{"compound": "BeHgSe2", "space_group": "I-42d", "system": "holes in the valence band", "method": "HSE06 + SOC", "thermopower at 300 K for a doping level of 1e+18 cm⁻³ [μV K⁻¹]": 480, "thermopower at 300 K for a doping level of 1e+19 cm⁻³ [μV K⁻¹]": 290, "thermopower at 300 K for a doping level of 1e+20 cm⁻³ [μV K⁻¹]": 134, "thermopower at 300 K for a doping level of 1e+21 cm⁻³ [μV K⁻¹]": 48}
{"compound": "BaMgS4Si", "space_group": "P21/m", "system": "n-type carriers", "method": "r²SCAN + SOC", "thermopower at 300 K for a doping level of 1e+18 cm⁻³ [μV K⁻¹]": -636, "thermopower at 300 K for a doping level of 1e+19 cm⁻³ [μV K⁻¹]": -438, "thermopower at 300 K for a doping level of 1e+20 cm⁻³ [μV K⁻¹]": -247, "thermopower at 300 K for a doping level of 1e+21 cm⁻³ [μV K⁻¹]": -90}